Formula; Case; Theory; Remark; Result
Gd-doped tetragonal (P42/nmc) Hf0.5Zr0.5O2 with Gd on 6.25% of cation sites and compensating vacancies on 1.56% of O sites; lattice-matched to the polar phase's (001) plane under 0% biaxial strain, own minimum-energy orientation, cation disorder from a single Hf15Zr15Gd2O63 SQS; r2SCAN+rVV10; the tetragonal cell is distorted, and is tetragonal only on average; "effective coordination number of Gd 7.7; mean bond length of Gd 2.350 Å; effective coordination number of Hf 6.4; mean bond length of Hf 2.127 Å; effective coordination number of Zr 6.4; mean bond length of Zr 2.144 Å"
polar orthorhombic (Pca21) ZrO2 with Gd on 6.25% of the cation sites and compensating vacancies on 1.56% of the O sites; (111) epitaxial film, 0% biaxial strain, alloy modeled by one Zr30Gd2O63 SQS; r2SCAN+rVV10; -; "effective coordination number of Gd 6.9; mean bond length of Gd 2.325 Å; effective coordination number of Zr 6.6; mean bond length of Zr 2.144 Å; effective coordination number of O 3.4; mean bond length of O 2.149 Å"